DFT results

At the r²SCAN level, ZrIr2Si2 (No. 139) shows a formation energy of -1.01 eV per atom.

At the rMS-RPBEl level, OsS2Br12 (C2/m) (remark: doubtful: it includes the strain energy of another functional's geometry) shows a formation energy of 0.10 eV per atom.

According to HSE06, Rh2Au (No. 164) (remark: doubtful: it includes the strain energy of another functional's geometry) has a formation energy of 0.15 eV per atom.

At the HSE06 level, YGe3 (I4/mmm) shows a formation energy of -0.38 eV per atom.

According to r²SCAN, SrAg2AlSe4 (No. 23) has a formation energy of -0.98 eV per atom.

According to TM, Pd3Ni3Ag2AuGa6 (R3) (remark: doubtful: it includes the strain energy of another functional's geometry) has a formation energy of -0.29 eV per atom.

According to PBEsol, CaCu2Sn2 (No. 63) has a formation energy of -0.31 eV per atom.

According to r2SCAN+rVV10, Pd3Cd (P63/mmc) has a formation energy of -0.29 eV per atom.

At the PBEsol+D3(BJ) level, AgSb2Br12 (P-1) (remark: doubtful: it includes the strain energy of another functional's geometry) shows a formation energy of -0.60 eV per atom.

At the MACE-MPA-0 (machine-learned potential) level, La2NiGa10 (No. 139) shows a formation energy of -0.51 eV per atom.

According to rev-vdW-DF2, TiPtSi (No. 186) (remark: doubtful: it includes the strain energy of another functional's geometry) has a formation energy of -0.92 eV per atom.

At the AM05 level, Ga3AlN3P (No. 46) (remark: doubtful: it includes the strain energy of another functional's geometry) shows a formation energy of -0.53 eV per atom.

According to HSE06+D3(BJ), In2Te3 (No. 216) (remark: doubtful: it includes the strain energy of another functional's geometry) has a formation energy of -0.29 eV per atom. When In2Te3 (cubic, F-43m) is measured, the formation enthalpy is -191.6 kJ/mol (298 K).

According to TPSS, NbRh (Pmma) (remark: doubtful: it includes the strain energy of another functional's geometry) has a formation energy of -0.40 eV per atom.

According to RPA@r2SCAN, PdPtNiSi3 (No. 25) (remark: doubtful: it includes the strain energy of another functional's geometry) has a formation energy of -0.23 eV per atom.

According to PBEsol, MgLa3Fe (No. 221) has a formation energy of -0.01 eV per atom.

According to HSE06, Mg2Cd3AgCu2 (No. 21) (remark: doubtful: it includes the strain energy of another functional's geometry) has a formation energy of -0.05 eV per atom.

At the r²SCAN level, PbMgLa2O5 (No. 71) shows a formation energy of -2.88 eV per atom.

At the PBEsol+D3 level, SnMg5Se4Te2 (No. 156) (remark: doubtful: it includes the strain energy of another functional's geometry) shows a formation energy of -0.89 eV per atom.

At the PET-OMat-S (machine-learned potential) level, Ni2Cu2InSn (P-6m2) shows a formation energy of -0.05 eV per atom.

According to r²SCAN, Fe3Ni5 (No. 166) has a formation energy of -0.01 eV per atom.

At the r²SCAN level, Ti5Te4 (No. 87) (remark: doubtful: it relaxed to a cell whose proportions differ from the given one's by over 8%) shows a formation energy of -0.30 eV per atom.

According to MACE-MPA-0 (machine-learned potential), Ru3Co4Ga (P4/mmm) has a formation energy of 0.06 eV per atom.

At the AM05 level, Y3Co2In4 (P-6) (remark: doubtful: it includes the strain energy of another functional's geometry) shows a formation energy of -0.39 eV per atom.

At the LDA level, CO2 (No. 225) shows a formation energy of 1.97 eV per atom.

At the HSE06 level, Sc5HfAg4 (No. 123) shows a formation energy of -0.21 eV per atom.

According to mBEEF, LuSc5Se4S4 (P-1) (remark: doubtful: it includes the strain energy of another functional's geometry) has a formation energy of -2.00 eV per atom.

At the PBEsol level, Sr3Ga3Ge2NbO14 (No. 150) shows a formation energy of -2.42 eV per atom.

According to r²SCAN, Y3Sc3C2 (No. 12) (C2/m atomic arrangement with 61% mixed pairs) has a formation energy of -0.34 eV per atom.

According to RPA@r2SCAN, InSnBi (Cm) (remark: doubtful: it includes the strain energy of another functional's geometry) has a formation energy of 0.10 eV per atom.

According to PBEsol, Cs3SO4H (No. 215) has a formation energy of -1.56 eV per atom.

According to r2SCAN+rVV10, FeSn2TaO8 (Immm) (remark: not the ground state) has a formation energy of -2.21 eV per atom.